Formula; Space group; System; Method; DOS within ~0.4 eV of EF [states/eV per atom]
palladium monosilicide; Pnma, #62; in the NiSi lattice; PBE; 0.218
In2Al4As4BiP; P3m1; at 6 GPa; r2SCAN+SOC; 0.117